{"formula": "isolated Cu adatom at an Ge-alloyed A-type step edge on Cu(111) (Ge in alternate edge sites)", "xc": "RPBE", "remark": "the added element's arrangement is assumed", "energy at the step's foot relative to the terrace [eV]": -0.506}